Within optB86b-vdW on r2SCAN geometries, vacancy-mediated In diffusion in hexagonal N1 Nb1 (space group P-6m2) (on the N sublattice, in a pair with one N vacancy) (remark: not checked against measurements; activation energies built on it missed their lab check) is found to have a migration barrier within the (001) plane of 3.11 eV, an upper limit on the migration energy for diffusion in all three dimensions of 4.38 eV and a highest transition-state energy among the impurity hops, referenced to the ground-state impurity–vacancy complex of 1.98 eV. Within r2SCAN+rVV10//rev-vdW-DF2, Al(N(CH3)2)2* + NiCl2* → Al(N(CH3)2)2Cl* + NiCl* on the Al-terminated NiAl(100) surface (remark: this method puts whole depositions too far uphill) is found to have a reaction energy E_rxn, non-interacting separate adsorbates of -0.23 eV. Cl on N's site in BN (space group F-43m) (neutral) was studied in r2SCAN + T-matrix and Boltzmann transport (remark: this method missed its lab check), where its defect density required to reduce the lattice thermal conductivity by 10% at 300 K equals 3.9e+18 per cm³ and its defect density required to reduce the lattice thermal conductivity by 50% at 300 K equals 6.7e+19 per cm³. Within RPBE, an individual cobalt atom adsorbed on Cu(100) with 1/4 ML of cobalt embedded in the first atomic layer (remark: the same calculation in r2SCAN+rVV10 missed its lab check on metal adatoms; the added element's arrangement is assumed) is found to have an adsorption energy relative to the free atom (negative = bound) of -3.040 eV. the gas-phase ligand-exchange reaction CrO2Cl2 + SiH2Cl2 → CrH(O)2Cl + SiHCl3 was studied in ωB97M-V//ωB97X-D3(BJ) (remark: not checked against measurements; a species has a lower, rearranged form), where its ΔH_rxn at 298 K equals -21.4 kJ mol⁻¹, its reaction free energy ΔG at 100 °C and 1 bar equals -23.8 kJ mol⁻¹, its reaction free energy ΔG at 200 °C and 1 bar equals -24.5 kJ mol⁻¹, its reaction free energy ΔG at 300 °C and 1 bar equals -25.3 kJ mol⁻¹ and its reaction free energy ΔG at 400 °C and 1 bar equals -26.0 kJ mol⁻¹. an O vacancy near the interface of SiO2 on Si0.75Ge0.25(001) strained to Si (5.7 Å into the amorphous SiO2 from interface 1, total charge 0, reaction: Si-Si + a free H atom → Si• + H-Si, or a bridge of H) was studied in HSE06 + transition-state theory with a kT/h prefactor (remark: one path at one site in one model; may include a change elsewhere in the stack; not checked against measurements), where its log10 of the ZPE-corrected reverse rate constant in s⁻¹ at 125 °C equals -7.1 and its log10 of the ZPE-corrected reverse rate constant in s⁻¹ at 400 °C equals 1.3. Pt on Si's site next to interstitial F in diamond cubic Si (space group Fd-3m) (net spin 0 μB at charge +1 and 1 μB at charge 0, in a metastable form at charge 0) was studied in DD-r2SCAN (remark: it has rearranged away from the named sites; from an extrapolated curve; such barriers missed their lab check, and real ones can be far lower), where its classical barrier to electron trapping by the defect in charge state +1, from configuration-coordinate curves equals 0.24 eV and its classical barrier to hole trapping by the defect in charge state 0, from configuration-coordinate curves equals 1.55 eV. A Mg dopant on a Si site next to a S dopant on an O site in low quartz (SiO2) (lowest formation energy configuration for each q) was studied in HSE06 (remark: not checked against measurements), where its charge-state transition level (1-/2-) referenced to the VBM equals 4.33 eV, its pressure coefficient of ε(-1/-2) − EV equals 64 meV/GPa and its pressure derivative of the (-1/-2) level depth below the conduction-band minimum equals 41 meV/GPa. Within r2SCAN on HSE06 geometries, a Ca dopant on a Ga site next to a Cd dopant on a Ga site in wurtzite GaN (space group P6_3mc) (charge +1, spin 3/2, about C1 symmetry, nucleus: Ga with 4 N at 1.92 to 1.96 Å, 1.96 Å from the atom with the most spin, the higher in isotropic coupling's size of 2 such) (remark: a state with opposed spins is lower; the ground state is unsure) is found to have a CQ(⁶⁹Ga) of 18.0 MHz and a Voronoi atomic spin population ρ of -0.008 electrons. Within DD-r2SCAN, interstitial N in zinc-blende GaAs (space group F-43m) (overall spin moment 1 μB when the defect charge is 0, 0 μB when it is -1) (remark: such barriers missed their lab check, and real ones can be far lower) is found to have a classical barrier to electron trapping by the defect in charge state 0, from configuration-coordinate curves of 0.00 eV, a Marcus-theory energy barrier to electron capture, initial charge 0 of 0.00 eV and a ΔEb for h⁺ capture (Marcus), initial charge state -1 of 0.17 eV. the reaction Ni(tmeda)Cl2* + SiCl3* → Ni(tmeda)Cl* + SiCl4* on Ni/Si-terminated NiSi(010) (axes b < a < c) (tmeda: tetramethylethylenediamine) was studied in RPBE//rev-vdW-DF2 (remark: this method puts whole depositions too far uphill; may include a sideways shift of the top layer, which this method favours), where its reaction energy E_rxn, non-interacting separate adsorbates equals 0.14 eV. An O atom (bonded to 2 In, 1 Ga and 1 Zn; 2.64 Å from the defect) at an O vacancy with one H 3.6 Å away (charge -1; as H on metal; the missing O was bonded to 2 In and 1 Zn; the metals nearest to the vacant site are In at 1.6 Å, In at 2.1 Å, In at 2.2 Å, Zn at 2.6 Å and Zn at 3.1 Å) in amorphous In-Ga-Zn-O (In:Ga:Zn = 3:1:1) was studied in r2SCAN (remark: not checked against measurements; a learned potential made the glass; it may ionize in a larger cell; metals trap two of the electrons, and in HSE06 such forms are almost never as stable as charge +1; without the cell's charged background, about 0.2 eV higher per unit of positive charge; with the core hole its sign may differ), where its initial-state chemical shift of the O 1s binding energy from its mean in the defect-free film equals -0.28 eV and its initial-state contribution to the O 1s binding energy shift, referenced to the same atom with no defect present equals 0.13 eV. Within r2SCAN+rVV10, a surface O atom (bonded to Zn, and to Si of the adsorbate; accepting an H bond from O; 0.7 Å above the adsorbate-free surface's top heavy atom) beside reacted SiHMe3 (split into C3H9Si (on O) and H (on Zn)) on hydroxylated wurtzite ZnO(0001), with 5.6 bridging OH per nm² (coverage 0.92 per nm²) (remark: the slab has an unscreened polarization field; other products may be lower) is found to have a r(O-Zn) of 1.94 Å, an oxygen–silicon bond distance to the adsorbate of 1.63 Å and a hydrogen-bond distance to the H of the donor O–H group of 1.65 Å. An H atom (neighbours In at 1.80 Å (which has 5 O), In at 1.96 Å (5 O); nearest O at 2.47 and 2.48 Å) at an O vacancy with one H 3.5 Å away (charge -1; as H on metal; the missing O was bonded to 2 In and 1 Zn; the metals nearest to the vacant site are In at 1.6 Å, Zn at 1.7 Å, Zn at 1.8 Å, In at 3.6 Å and Zn at 4.0 Å) in amorphous In-Ga-Zn-O (In:Ga:Zn = 2:1:2) was studied in r2SCAN (remark: such values missed their lab check, which had only other elements; a learned potential made the glass; metals trap two of the electrons, and in HSE06 such forms are almost never as stable as charge +1), where its nuclear quadrupole coupling constant C_Q of ²H equals 0.077 MHz and its EFG asymmetry parameter η equals 0.02. Within r2SCAN, a Ga atom (bonded to 5 O; 3.86 Å from the defect) at an O vacancy holding one H (charge -1; as H on metal; the missing O was bonded to 1 In and 3 Zn; nearest metals Zn at 2.0 Å, Zn at 2.2 Å, In at 2.2 Å, Zn at 2.4 Å and Zn at 3.2 Å) in amorphous In-Ga-Zn-O (In:Ga:Zn = 2:1:3) (remark: such values missed their lab check; a learned potential made the glass; it may ionize in a larger cell; metals trap two of the electrons, and in HSE06 such forms are almost never as stable as charge +1) is found to have a nuclear quadrupole coupling constant C_Q of ⁷¹Ga of -22.4 MHz and an EFG asymmetry parameter η of 0.26. Within rev-vdW-DF2 on r2SCAN+rVV10 geometries, the reaction Si-OH + H2S → Si-SH + H2O of one molecule with one Si-OH bond in amorphous SiO2 with one OH group per six Si atoms (Si36O75H6 model) (reaction at Si in 4-fold O coordination, cleaving a representative 1.61 Å bond to O that links 1 H and 1 Si at an angle of 117°) (remark: barely checked against measurements; the glass is a bond-switching model; probably about 0.2 eV too low, to judge by coupled cluster on molecules; the highest of 2 saddles; a higher saddle may lie on the way) is found to have a relative TS energy ΔETS (w.r.t. the gas-phase reactant and guest-free glass) of 1.34 eV and an energy barrier relative to the most stable pre-reaction complex at the bond of 1.50 eV. CH adsorbed on Si-terminated NbSi2(10-12) precovered with 3.9 Si per nm² (1.53 nm² cell) was studied in r2SCAN+rVV10//rev-vdW-DF2 (remark: the same calculation in rev-vdW-DF2 missed its lab check on clean surfaces; the surface itself rearranges; an adsorbed state may be short-lived; the search may have missed a lower arrangement of the layer), where its formation energy w.r.t. CH4(g) + H2(g) equals 1.02 eV and its shift in adsorption energy vs. the clean surface (positive if weaker) equals 0.23 eV. Interstitial Fe in rutile GeO2 (space group P42/mnm) was studied in r2SCAN, where its r_min(Fe–O), charge state q = +3 equals 1.82 Å and its r_min(Fe–O), charge state q = +1 equals 1.84 Å. An N atom (bonded to 3 Si, and to Ti of the surface) of intact adsorbed trisilylamine on hydroxylated anatase TiO2(001) slab with 4.7 terminally bound OH per nm² of surface (surface coverage 0.78 nm⁻²) was studied in r2SCAN ΔSCF on r2SCAN+rVV10 geometries (remark: its lab check passed, but had no case like this; the real surface's full reconstruction is left out), where its N 1s core-level binding energy (CLBE, from the surface's pre-adsorption vacuum level, aligned to one measured peak) equals 403.11 eV. Within HSE06 on r2SCAN+rVV10 geometries, a bilayer of GaSe-type Ga2SSe (S-Ga-Ga-Se from the bottom) on H-MoTe2 in AbA CbbC stacking (site order bottom to top, uppercase = anion, coherently strained layers) (remark: not checked against measurements) is found to have a calculated band gap Eg of 1.33 eV. A surface W atom (bonded to 10 W, and to 2 C of the adsorbate; 0.2 Å above the adsorbate-free surface's top heavy atom; one of 2 alike) beside intact adsorbed MgCp2 on bare W(110) surface (surface coverage 0.88 nm⁻²) was studied in PBEsol ΔSCF on r2SCAN+rVV10 geometries (remark: its lab check passed, but had no case like this; partly dissociated, with a bond stretched by over 18%), where its W 4f7/2 BE (vs. EF, one-point calibration to experiment) equals 31.32 eV and its ΔBE(W 4f7/2) vs. the substrate peak equals -0.07 eV. Cl bound to the Al vacancy in hexagonal Al1 N1 Ti2 (space group P6_3/mmc) (relative to the defect-free crystal, Cl adjacent to 3 Ti, HCl as Cl source and H2 as by-product, pure Al as reservoir for the removed Al) was studied in PBEsol on rescaled r2SCAN geometries (remark: not checked against measurements), where its energy of solution ΔE_sol (ZPE not included) equals 2.18 eV and its energy of dissolution (r2SCAN ZPVE included) equals 2.17 eV. Ga at the As site near the cation-terminated In0.5Ga0.5As(001) interface with Al2O3 on top (IF 1, upper cation-terminated (001) In0.5Ga0.5As face against Al2O3, depth 2.6 Å in In0.5Ga0.5As, NN: 2 Ga, 2 In) was studied in HSE06 (remark: one site in one model; one charge is only metastable; includes a wider rearrangement of the stack; this method missed its lab check), where its -1/-2 CTL relative to the In0.5Ga0.5As VBM equals 0.95 eV, its thermodynamic transition level (-1/-2), energy below the conduction band edge of In0.5Ga0.5As equals -0.43 eV, its E(-1/-2) − EV, with EV of amorphous Al2O3 equals 3.33 eV and its trap level (-1/-2) below EC of a-Al2O3 equals 2.11 eV. Within DD-PBE0 on HSE06 geometries, a Li dopant on an Al site next to a N-site vacancy in wurtzite AlN (space group P6_3mc) (charge 0, spin 1/2, about Cs symmetry, nucleus: N with 4 Al at 1.84 to 1.93 Å, 3.14 Å from the atom with the most spin, mean of 2 alike) is found to have an isotropic part of the nitrogen-14 hyperfine tensor of 5.09 MHz, a ¹⁴N anisotropic hyperfine constant b (A∥ = a + 2b) of 1.39 MHz, a ¹⁴N NQCC of 0.40 MHz and a Voronoi atomic spin population ρ of 0.027 electrons.